{"compound": "non-crystalline InGaZnO₄ formed by cooling at 3 kelvin per picosecond", "system": "Ga atom (bonded to 4 O at 1.82 to 1.85 Å), pristine, quenched model 3", "method": "r2SCAN", "remark": "such values missed their lab check; a learned potential made the glass; the sign means little, as η is near 1", "quadrupole coupling C_Q of ⁷¹Ga [MHz]": -8.9, "field-gradient asymmetry η": 0.91}